First-principles data

Ca$_2$SnS$_3$ in P$\bar{3}$m1 by DFT (r2SCAN) -> conduction-band density-of-states effective mass 0.54 m_0, N$_c$ at 300 K 1e+19 cm⁻³, energy offset of the second conduction band from the first 0.37 eV, hole effective mass 0.56 m_0, m$_{dh}$* 0.55 m_0, valence-band effective DOS at 300 K 1e+19 cm⁻³
marcasite FeTe2 in Pnnm by DFT (r2SCAN) -> conduction-band density-of-states effective mass 2.6 m_0, N$_c$ at 300 K 1e+20 cm⁻³, energy offset of the second conduction band from the first 0.00 eV, hole effective mass 0.48 m_0, m$_{dh}$* 0.76 m_0, valence-band effective DOS at 300 K 1.7e+19 cm⁻³
C2H16N2Na4O16P4Zn in P-1 by r2SCAN+rVV10 -> conduction-band density-of-states effective mass 0.61 m_0, N$_c$ at 300 K 1.2e+19 cm⁻³, energy offset of the second conduction band from the first 0.71 eV, hole effective mass 14 m_0, m$_{dh}$* 9.0 m_0, valence-band effective DOS at 300 K 6.8e+20 cm⁻³
Ca3Ag2Si4O14 in C2/c by DFT (r2SCAN) -> conduction-band density-of-states effective mass 9.1 m_0, N$_c$ at 300 K 6.9e+20 cm⁻³, energy offset of the second conduction band from the first 0.00 eV, hole effective mass 12 m_0, m$_{dh}$* 9.6 m_0, valence-band effective DOS at 300 K 7.4e+20 cm⁻³
Y$_3$InS$_6$ in Cmc2$_1$ by DFT (r2SCAN) -> conduction-band density-of-states effective mass 2.6 m_0, N$_c$ at 300 K 1e+20 cm⁻³, energy offset of the second conduction band from the first 0.00 eV, hole effective mass 0.76 m_0, m$_{dh}$* 1.5 m_0, valence-band effective DOS at 300 K 4.5e+19 cm⁻³
K$_3$AuO$_2$ in P4$_2$/mnm by DFT (r2SCAN) -> conduction-band density-of-states effective mass 5.1 m_0, N$_c$ at 300 K 2.9e+20 cm⁻³, energy offset of the second conduction band from the first 0.23 eV, hole effective mass 8.2 m_0, m$_{dh}$* 21 m_0, valence-band effective DOS at 300 K 2.4e+21 cm⁻³
RaFeBr$_4$ in I4$_1$22 by r2SCAN+U+rVV10 -> conduction-band density-of-states effective mass 12 m_0, N$_c$ at 300 K 9.9e+20 cm⁻³, gap to the next-higher conduction band in the same spin channel 0.23 eV, hole effective mass 10 m_0, m$_{dh}$* 9.1 m_0, valence-band effective DOS at 300 K 6.8e+20 cm⁻³
dietzeite (Ca$_2$CrO$_4$(IO$_3$)$_2$·H$_2$O) by DFT (r2SCAN) -> conduction-band density-of-states effective mass 20 m_0, N$_c$ at 300 K 2.3e+21 cm⁻³, energy offset of the second conduction band from the first 0.00 eV, hole effective mass 26 m_0, m$_{dh}$* 18 m_0, valence-band effective DOS at 300 K 1.9e+21 cm⁻³
Ba2AlNbS6 in R-3m by DFT (r2SCAN) -> conduction-band density-of-states effective mass 0.43 m_0, N$_c$ at 300 K 7.2e+18 cm⁻³, energy offset of the second conduction band from the first 0.40 eV, hole effective mass 0.68 m_0, m$_{dh}$* 0.69 m_0, valence-band effective DOS at 300 K 1.4e+19 cm⁻³
KNaBi$_2$Ti$_4$O$_{12}$ in Amm2 by DFT (r2SCAN) -> conduction-band density-of-states effective mass 3.2 m_0, N$_c$ at 300 K 1.4e+20 cm⁻³, energy offset of the second conduction band from the first 0.07 eV, hole effective mass 1.6 m_0, m$_{dh}$* 3.9 m_0, valence-band effective DOS at 300 K 1.9e+20 cm⁻³
KPuSn$_2$Br$_8$ in P2/m by r2SCAN+rVV10 -> conduction-band density-of-states effective mass 7.4 m_0, N$_c$ at 300 K 5e+20 cm⁻³, gap to the next-higher conduction band in the same spin channel 0.00 eV, spin splitting between the conduction band edges 1.21 eV, m$_{dh}$* 16 m_0, valence-band effective DOS at 300 K 1.5e+21 cm⁻³
SrMoF6 in C2/m by r2SCAN+U -> conduction-band density-of-states effective mass 7.0 m_0, N$_c$ at 300 K 4.7e+20 cm⁻³, gap to the next-higher conduction band in the same spin channel 1.07 eV, m$_{dh}$* 37 m_0, valence-band effective DOS at 300 K 5.7e+21 cm⁻³, energy offset ΔE to the next same-spin valence band 0.00 eV
TiO$_2$ in I4/mmm by DFT (r2SCAN) -> conduction-band density-of-states effective mass 0.75 m_0, N$_c$ at 300 K 1.6e+19 cm⁻³, energy offset of the second conduction band from the first 1.19 eV, hole effective mass 1.3 m_0, m$_{dh}$* 1.6 m_0, valence-band effective DOS at 300 K 4.9e+19 cm⁻³; vs experimental value: TiO2 (anatase, I41/amd): hole mass 0.8 m_e (298 K)
VCoSi in F$\bar{4}$3m by DFT (r2SCAN) -> conduction-band density-of-states effective mass 1.0 m_0, N$_c$ at 300 K 2.5e+19 cm⁻³, energy offset of the second conduction band from the first 0.49 eV, hole effective mass 1.1 m_0, m$_{dh}$* 4.6 m_0, valence-band effective DOS at 300 K 2.5e+20 cm⁻³
Sr$_2$MgRhO$_6$ in I4/m by DFT (r2SCAN) -> conduction-band density-of-states effective mass 1.2 m_0, N$_c$ at 300 K 3.4e+19 cm⁻³, gap to the next-higher conduction band in the same spin channel 0.51 eV, hole effective mass 4.0 m_0, m$_{dh}$* 7.2 m_0, valence-band effective DOS at 300 K 4.8e+20 cm⁻³
C$_{15}$H$_{16}$N$_2$O$_4$S in P$\bar{1}$ by r2SCAN+rVV10 -> conduction-band density-of-states effective mass 10 m_0, N$_c$ at 300 K 8.5e+20 cm⁻³, energy offset of the second conduction band from the first 0.00 eV, hole effective mass 23 m_0, m$_{dh}$* 11 m_0, valence-band effective DOS at 300 K 9.4e+20 cm⁻³